optB88-vdW on rev-vdW-DF2 geometries predicts that an ordered monolayer of the alcohol C8H18O (R-OH → RO* + ½ H2, R = octyl) on clean W(110) (surface density 4.04 molecules per nm², 2 in each cell) (remark: not checked against measurements; noisy by about 0.05 eV) has a work function of the uncoated surface of 5.06 eV.
rev-vdW-DF2 predicts that an ordered monolayer of the thiol C4H10S (R-SH → RS* + ½ H2, R = butyl) on bare Ag(111) (5.56 molecules per nm², 2 per cell) (remark: not checked against measurements) has a work function of the uncoated surface of 4.77 eV.
optB88-vdW on rev-vdW-DF2 geometries gives an ordered monolayer of the thiol C11H24OS (R-SH → RS* + ½ H2, R = 11-hydroxyundecyl) on clean Cu(111) (surface density 3.64 molecules per nm², 1 in each cell) (remark: not checked against measurements; noisy by about 0.05 eV) a work function of the uncoated surface of 5.08 eV.
BEEF-vdW on rev-vdW-DF2 geometries gives an ordered monolayer of the carboxylic acid C5H10O2 (R-COOH → RCOO* + ½ H2, R = butyl) on bare Mo(110) (4.09 molecules per nm², 2 per cell) (remark: not checked against measurements) a work function of the uncoated surface of 4.79 eV.
optB88-vdW on rev-vdW-DF2 geometries predicts that an ordered monolayer of the carboxylic acid C9H18O2 (R-COOH → RCOO* + ½ H2, R = octyl) on clean Ru(0001) (surface density 3.97 molecules per nm², 1 in each cell) (remark: not checked against measurements; noisy by about 0.05 eV) has a work function of the uncoated surface of 5.32 eV.
r²SCAN+rVV10 on rev-vdW-DF2 geometries predicts that an ordered monolayer of the thiol C4H10S (R-SH → RS* + ½ H2, R = butyl) on clean Ir(111) (surface density 3.93 molecules per nm², 1 in each cell) (remark: not checked against measurements) has a work function of the uncoated surface of 5.62 eV.
optB88-vdW on rev-vdW-DF2 geometries predicts that an ordered monolayer of the carboxylic acid C5H10O2 (R-COOH → RCOO* + ½ H2, R = butyl) on clean Co(0001) (surface density 3.81 molecules per nm², 1 in each cell) (remark: not checked against measurements; noisy by about 0.05 eV) has a work function of the uncoated surface of 5.23 eV.